DFT results

| crystal | symmetry | system | theory | remark | lowest zone-center optical phonon frequency (negative if imaginary) [cm^-1] |
|---|---|---|---|---|---|
| Ba2CuZn | R3m, no. 160 | at 3 GPa | GGA-PBEsol | - | 58.62 |
| Mg2Zn2SeTe3 | P-4m2, no. 115 | on the lattice of Cd2Zn2SeTe3 | MACE-MPA-0 (machine-learned potential) | - | 44.46 |
| MgAgScTe3 | Cm, no. 8 | - | HSE | - | 31.86 |
| LaScCu2 | Fm-3m, no. 225 | - | PET-OMAD-S (machine-learned potential) | - | 70.12 |
| alpha-Sr2VO4 | I4/mmm | +1.6% biaxial strain in the (100) plane | r²SCAN | - | 120.7 |
| InBAl3Sb5 | Imm2, no. 44 | - | PET-OMat-S (machine-learned potential) | - | 37.15 |
| 3R-NbSe2 | - | - | GFN1-xTB (tight binding) | doubtful: it relaxed to a cell whose proportions differ from the given one's by over 8% | 93.80 |
| KMgBiBr6 | P312, no. 149 | - | HSE | - | 29.38 |